DFT results

cubic Ca6 F1 N1 Si2 in #225, conduction electrons by HSE06 + SOC => S (600 K, doping 1e+18 cm⁻³) -455 μV K⁻¹, S (600 K, doping 1e+19 cm⁻³) -266 μV K⁻¹, S (600 K, doping 1e+20 cm⁻³) -111 μV K⁻¹
monoclinic Ir1 Nb1 O6 Sr2 in #12, conduction electrons by HSE06 + SOC => S (600 K, doping 1e+18 cm⁻³) -678 μV K⁻¹, S (600 K, doping 1e+19 cm⁻³) -480 μV K⁻¹, S (600 K, doping 1e+20 cm⁻³) -284 μV K⁻¹, S (600 K, doping 1e+21 cm⁻³) -100 μV K⁻¹